Simulation summary

## α-cristobalite SiO₂(101) surface with 4.9 single silanol groups per nm², band of the umbrella of CH3 bonded to Si (one mode per cell) at the reacting site after the step O-H* + SiMe2(NMe2)2 → O-SiMe(NMe2)2* + CH4, supercell cross-section 1.6 nm²
rev-vdW-DF2 results
remark: not checked against measurements; the product may have lower forms
infrared intensity (per cell, field normal to the surface): 7.1 km/mol

## H-covered Si(001)-2×1, band of the wag of GeH2 bonded to two Si (mixed with the twist of GeH2 bonded to two Si; one mode per cell) at the reacting site before the step H* + H* → H2(g) (with one atom from each of two neighbouring top atoms that aren't dimerised (SiH-H and GeH-H); each site atom also has an outer H), 2.4 nm² cell
rev-vdW-DF2 results
remark: not checked against measurements
infrared intensity (per cell, field normal to the surface): 0.0 km/mol